Simulation summary

formula & symmetry & case & theory & swap energy ΔE_swap for two nearby atoms [eV] \\
\hline
Fe3Al13 & R3c, #161 & Al_Fe + Fe_Al antisite pair, charge: 0 & DFT-r2SCAN & 0.99 \\